orthorhombic barium samarium cobalt oxide BaSm₂CoO₅ (Immm, no. 71) | r2SCAN+U (remark: 4f moments left out) | site magnetic moment (max.): 2.46 Bohr magnetons | magnetization: 0.00 T | ferromagnetic stabilization energy relative to the lowest competing magnetic order: -53 meV per magnetic atom
LiCo2O4 (P2/c) | r2SCAN+U | site magnetic moment (max.): 1.02 Bohr magnetons | magnetization: 0.00 T | ferromagnetic stabilization energy relative to the lowest competing magnetic order: -16 meV per magnetic atom
Ag3Cr2P2S10 (Cm) | r2SCAN+rVV10 (remark: the magnetic order is undecided) | site magnetic moment (max.): 2.61 Bohr magnetons | magnetization: 0.00 T | ferromagnetic stabilization energy relative to the lowest competing magnetic order: 0.0 meV per magnetic atom
tetragonal lithium copper oxide Li₁₀Cu₂O₇ (I4̄m2, no. 119) | r2SCAN | site magnetic moment (max.): 0.60 Bohr magnetons | magnetization: 0.00 T | ferromagnetic stabilization energy relative to the lowest competing magnetic order: -10.8 meV per magnetic atom
rhombohedral intermetallic Pu₂Pt₃Au (R3̄m, no. 166) | PBE | site magnetic moment (max.): 5.17 Bohr magnetons | magnetization: 1.08 T | magnitude of the spin polarization at the Fermi level: 93 % | ferromagnetic stabilization energy relative to the lowest competing magnetic order: 28 meV per magnetic atom
hexagonal cobalt germanide Co₇Ge (P6̄m2, no. 187) | r2SCAN | site magnetic moment (max.): 1.94 Bohr magnetons | magnetization: 1.57 T | magnitude of the spin polarization at the Fermi level: 67 % | ferromagnetic stabilization energy relative to the lowest competing magnetic order: 114 meV per magnetic atom
ThMn2Ga2 (I4/mmm) | r2SCAN | site magnetic moment (max.): 3.71 Bohr magnetons | magnetization: 0.00 T | magnitude of the spin polarization at the Fermi level: 0.0 % | ferromagnetic stabilization energy relative to the lowest competing magnetic order: -161.4 meV per magnetic atom
cubic Mo₆Cr₂CN (Fm3̄m, no. 225) | r2SCAN | site magnetic moment (max.): 3.07 Bohr magnetons | magnetization: 0.00 T | magnitude of the spin polarization at the Fermi level: 0.0 % | ferromagnetic stabilization energy relative to the lowest competing magnetic order: -100 meV per magnetic atom
YSc3Ge (I4/mmm) | r2SCAN | site magnetic moment (max.): 0.05 Bohr magnetons | magnetization: 0.03 T | magnitude of the spin polarization at the Fermi level: 25 % | ferromagnetic stabilization energy relative to the lowest competing magnetic order: 0.0 meV per magnetic atom
orthorhombic MnO(OH) (Cmc2₁, no. 36) | r2SCAN+U | site magnetic moment (max.): 3.33 Bohr magnetons | magnetization: 0.00 T | ferromagnetic stabilization energy relative to the lowest competing magnetic order: -64 meV per magnetic atom
rhombohedral Be₂ReO₃(CN)₃ (R3, no. 146) | r2SCAN | site magnetic moment (max.): 0.58 Bohr magnetons | magnetization: 0.00 T | ferromagnetic stabilization energy relative to the lowest competing magnetic order: -36 meV per magnetic atom
orthorhombic intermetallic MnRhIr (Imm2, no. 44) | r2SCAN | site magnetic moment (max.): 3.56 Bohr magnetons | magnetization: 0.00 T | magnitude of the spin polarization at the Fermi level: 0.0 % | ferromagnetic stabilization energy relative to the lowest competing magnetic order: -187 meV per magnetic atom
orthorhombic barium manganese oxide BaMnO₂ (Pna2₁, no. 33) | r2SCAN+U | site magnetic moment (max.): 3.93 Bohr magnetons | magnetization: 0.00 T | ferromagnetic stabilization energy relative to the lowest competing magnetic order: -68 meV per magnetic atom
trigonal sodium technetium iodide Na₂TcI₆ (P3̄1m, no. 162) | r2SCAN+rVV10 | site magnetic moment (max.): 2.23 Bohr magnetons | magnetization: 0.00 T | ferromagnetic stabilization energy relative to the lowest competing magnetic order: -22 meV per magnetic atom
cubic rubidium chromium fluoride Rb₃CrF₆ (Fm3̄m, no. 225) | r2SCAN+U | site magnetic moment (max.): 2.41 Bohr magnetons | magnetization: 0.19 T | ferromagnetic stabilization energy relative to the lowest competing magnetic order: 0.0 meV per magnetic atom
MnFe4Al8 (I4/mmm) | r2SCAN (remark: the magnetic order is undecided) | site magnetic moment (max.): 2.89 Bohr magnetons | magnetization: 0.18 T | magnitude of the spin polarization at the Fermi level: 5 % | ferromagnetic stabilization energy relative to the lowest competing magnetic order: 0.0 meV per magnetic atom
monoclinic Fe₂O₂BrF (P2₁/m, no. 11) | r2SCAN+rVV10 | site magnetic moment (max.): 3.78 Bohr magnetons | magnetization: 0.00 T | ferromagnetic stabilization energy relative to the lowest competing magnetic order: -187 meV per magnetic atom
hexagonal cesium ruthenium oxide CsRuO₃ (P6₃/mmc, no. 194) | r2SCAN | site magnetic moment (max.): 1.64 Bohr magnetons | magnetization: 0.37 T
monoclinic CoMnSiO₄ (Cc, no. 9) | r2SCAN+U | site magnetic moment (max.): 4.06 Bohr magnetons | magnetization: 0.00 T | ferromagnetic stabilization energy relative to the lowest competing magnetic order: -38 meV per magnetic atom
orthorhombic cesium iron titanium oxide Cs₂FeTiO₄ (Cmc2₁, no. 36) | r2SCAN+U | site magnetic moment (max.): 3.25 Bohr magnetons | magnetization: 0.00 T | ferromagnetic stabilization energy relative to the lowest competing magnetic order: -1 meV per magnetic atom
monoclinic potassium copper fluoride K₃CuF₅ (C2/c, no. 15) | r2SCAN | site magnetic moment (max.): 0.73 Bohr magnetons | magnetization: 0.00 T | ferromagnetic stabilization energy relative to the lowest competing magnetic order: -2.4 meV per magnetic atom
VCl2 (Fd-3m) | r2SCAN+U | site magnetic moment (max.): 2.49 Bohr magnetons | magnetization: 0.00 T | ferromagnetic stabilization energy relative to the lowest competing magnetic order: -25 meV per magnetic atom
Rb3Cu2Cl7 (Ccce) | HSE06 | site magnetic moment (max.): 0.64 Bohr magnetons | magnetization: 0.00 T
GdRhTl5 (P4/mmm) | r2SCAN | site magnetic moment (max.): 7.20 Bohr magnetons | magnetization: 0.00 T | magnitude of the spin polarization at the Fermi level: 0.0 % | ferromagnetic stabilization energy relative to the lowest competing magnetic order: -27 meV per magnetic atom